DFT results

Cd₂ZnSSe₂ [P3m1, No. 156] was studied in DD-r²SCANH, where its theoretical widest gap near the Fermi level equals 2.196 eV and its theoretical gap between filled and empty levels equals 2.196 eV.
A substitutional copper impurity at the nickel site (CuNi) in SrRuNiSi₂ [I4̄m2, No. 119] (1-in-5 replacement) was studied in SevenNet-l3i5 (machine-learned potential), where its substitution energy equals 0.69 eV.
The neutral indium vacancy (VIn) (site 3 of 4) in In₄Ga₂AsSb₅ [P3m1, No. 156] (relative to the pure elements, supercell of 36 atoms) was studied in SOGGA (remark: doubtful: it includes the strain energy of another functional's geometry), where its formation energy equals 1.85 eV.
ordered BaPdSe₁.₅S₀.₅ [Pm, No. 6] was studied in r²SCAN, where its theoretical band gap equals 0.36 eV.
Within r²SCAN, a neutral hafnium-on-scandium antisite defect (HfSc) in ScHf₂ZrN₄ [P2/m, No. 10] (relative to the pure elements, supercell of 32 atoms) (remark: doubtful) is found to have a formation energy of 0.92 eV.
A neutral Ta vacancy in TiTaFeCo [F-43m] (32-atom cell) was studied in PBEsol+DMFT, where its largest lasting moment of a d shell in the paramagnet equals 0.690 μB and its largest instantaneous moment of a d shell equals 1.781 μB.
Within r²SCAN+rVV10, the (112̄0) facet of Ti₂Fe₃Sb₂ [R3m, No. 160] (thickness t = 4.2 Å) is found to have an electron affinity of 4.03 eV.
V₃GaC [Cmcm, No. 63] was studied in r²SCAN, where its lattice constant a equals 2.971 Å, its lattice constant b equals 10.17 Å, its lattice constant c equals 7.938 Å, its density equals 6.495 g/cm³, its mean distance to the nearest neighbour equals 2.121 Å and its shortest distance between two atoms equals 2.003 Å.
The (11-20) surface of ZrCuAl [P-6m2] (6.3 Å film) was studied in r²SCAN+SOC, where its density of states within about 0.4 eV of the Fermi level equals 0.817 states/eV per atom.
Within r²SCAN, KNaTc2Cl12 [R-3m] is found to have a volume of 25.4 Å³ per atom.
Within DD-RSH-CAM, a substitutional tin impurity at the antimony site (SnSb) (site 2 of 4) in ordered In₀.₄Al₀.₆P₀.₂Sb₀.₈ [Imm2, No. 44] (1-in-20 replacement) (remark: doubtful) is found to have a net spin moment of the cell of 1 μB.
The (100) facet of CaY₂As₂ [P4/mbm, No. 127] (thickness t = 11.6 Å) was studied in HSE, where its density of states within about 0.2 eV of the Fermi level equals 0.140 states/eV per atom.
SiO₂ [P1̄, No. 2] was studied in HSE, where its theoretical widest gap near the Fermi level equals 7.785 eV and its theoretical gap between filled and empty levels equals 7.785 eV. When SiO2 (quartz, P3121) is measured, the band gap is 9.0 eV (approximate).
Within AM05, TaPt₆Al [P4/mmm, No. 123] is found to have a density of states within about 0.4 eV of the Fermi level of 0.303 states/eV per atom.
Within r²SCAN, the (001) facet of Hf₃Ni₂Zn₉ [Immm, No. 71] (thickness t = 10.9 Å) is found to have a work function of 3.72 eV.
Sc2RuZn2 [I4/mmm] was studied in HSE (remark: doubtful), where its density of states within about 0.2 eV of the Fermi level equals 0.242 states/eV per atom.